## rhombohedral K2HF [R-3m]
r2SCAN results
lattice parameter a: 3.862 Å
unit cell dimension c: 18.93 Å

## Ti3Mo5 [C2/m], (010) surface, 9.0 Å film
r2SCAN results
average DOS within approximately ±0.2 eV of the Fermi level: 1.037 states/eV per atom

## SrZrGe2O7 [C2]
DD-RSH-CAM results
calculated largest gap near EF: 7.766 eV
calculated energy gap between occupied and unoccupied states: 7.766 eV

## cubic V3Fe [Pm-3n]
vdW-DF3-opt1 results
average DOS within approximately ±0.4 eV of the Fermi level: 0.870 states/eV per atom

## tetragonal Rh4Co [I4/m]
PBEsol results
average DOS within approximately ±0.2 eV of the Fermi level: 1.353 states/eV per atom
degree of spin polarisation around EF: -3.08 %
G_VRH: 154.5 GPa
polycrystalline Young's modulus (Hill): 389.4 GPa
elastic modulus C11: 450.1 GPa
elastic modulus C12: 166.7 GPa

## cubic YAuAgIn (110) surface [F-43m], 9.7 Å thick film
HSE06 results
calculated E_gap: 0.00 eV

## rhombohedral Nb2WCo8Al [R3m], tungsten-site molybdenum, 1-in-4 replacement
PBEsol results
lattice parameter a: 4.652 Å
unit cell dimension c: 22.81 Å
mean dopant-site bond length (CN = 16): 2.756 Å
volumetric strain based on volume per atom: 0.005 %

## hexagonal RbCaCO3F [P-6m2]
r2SCAN+D3(BJ)-ATM results
ΔHf: -2.64 eV atom⁻¹

## Mg5Pt2 [C2/c], (001) surface, 11.2 Å film
r2SCAN results
⟨dNN⟩: 2.623 Å
geometric slab thickness excluding atomic radii: 9.815 Å
closest atom–atom distance: 2.457 Å

## Fe2P2O7 [P21/c], (010) surface, 9.8 Å film
PBEsol results
EA: 4.25 eV

## Ba2F2BrI [P4mm], S substituting for Br, 1 in 4
r2SCAN+D3(BJ)-ATM results
total magnetic moment per cell: 1 μB
largest atomic spin magnetic moment: 0.843 μB

## tetragonal ScIr2In [P4/mmm]
r2SCAN+SOC results
average DOS within approximately ±0.4 eV of the Fermi level: 0.227 states/eV per atom